Calculated properties

When the gas-phase dissociation TeH(NMe2)⁻ (in loosely held pieces) → Te(NMe2)⁻ + H is calculated with ωB97M-V//ωB97X-D3(BJ) (remark: not checked against measurements), the dissociation energy at 0 K is 1.57 eV.